First-principles data

formula; system; functional; remark; result
Al1 N1; zinc-beryllium pair (Zn_Al–Be_Al), ground-state structure at each charge state q; hybrid DFT (HSE06); "the spin is unsure; not checked against measurements"; "ΔE^f (q = 0, hydrostatic, ΔV/V_0 = -1.5%) 38 meV; ΔE^f (q = 0, hydrostatic, ΔV/V_0 = +1.5%) -47 meV; strain-induced shift in formation energy under -2% in-plane biaxial strain on (001), charge state q = 0 104 meV; strain-induced shift in formation energy under +2% in-plane biaxial strain on (001), charge state q = 0 -122 meV; formation enthalpy change of the defect in charge state 0 with uniaxial loading along [100] to -1% strain, preferred orientation 16 meV; formation enthalpy change of the defect in charge state 0 with uniaxial loading along [100] to +1% strain, preferred orientation -23 meV"
gas-phase dissociation VCl3(OtBu) → VCl3 + OtBu; -; ωB97M-V//ωB97X-D3(BJ); not checked against measurements; bond cleavage energy at 0 K 3.26 eV
Si–C bond cleavage by HF in the low-k organosilicate cluster model Si(OH)3-CH3 in aqueous solution; 1 further explicit water, etchant at 1 mol/L, an alternative to the lowest path found, dissociative path; ωB97M-V/SMD//B3LYP-D4; "this method missed its lab check; rough, as a constrained structure stands in for a saddle"; ΔG‡(25 °C, largest rise from reactants or any earlier minimum) 186.8 kJ/mol
InSb (F-43m) with Bi on 6.25% of the Sb sites (9.0×10²⁰ cm⁻³); periodic array of neutral dopants, at the undoped r2SCAN+rVV10 lattice, no spin-orbit coupling; TASK on r2SCAN geometries; not checked against measurements; "calculated undoped host band gap 0.403 eV; calculated energy gap between the highest occupied and lowest unoccupied bands of the doped cell on the k-point mesh 0.312 eV"